When the (001) surface of anhydrite (CaSO4) (space group Cmcm) (3.5 Å film) is calculated with HSE06, the electron affinity is 1.60 eV.
When an isolated sheet of monoclinic ordered MoS1.5Se0.5 (space group P21/m, #11) (2-layer) is calculated with r2SCAN+D3(BJ), the cleavage energy is 0.45 J/m².
We ran PBE on 4H-SiC and found that its formation energy is -0.27 eV per atom. Experiment gives it a formation enthalpy of -66.6 kJ/mol (4H).
We ran MACE-MPA-0 (machine-learned potential) on monoclinic Mg2Li3 (space group C2/m, #12) and found that its shear modulus (Hill average) is 13.04 GPa and its Young's modulus (Hill average) is 33.17 GPa.
We ran LDA on an isolated sheet of rhombohedral Co3CrO8 (space group R-3m, #166) (1-layer-thick film) and found that its work function is 7.83 eV.
When a neutral Ga vacancy defect (Vac_Ga) in a sheet of GaTe (supercell of 36 atoms) is calculated with PBE (remark: doubtful), the work function is 5.22 eV.
We ran PBEsol on a neutral interstitial N atom (N_i) in rhombohedral ordered Hf0.5Ti0.5C (space group R-3m, #166) (supercell of 28 atoms) and found that its density of states within about 0.4 eV of the Fermi level is 0.211 states/eV per atom.
We ran LDA on a neutral N vacancy defect (Vac_N) (next to 2 Mg and 3 Sn) in hexagonal SnMgN2 (space group P-6m2, #187) (32-atom host supercell, chemical potentials taken from the elemental phases) (remark: doubtful: it includes the strain energy of another functional's geometry) and found that its formation energy is 1.43 eV.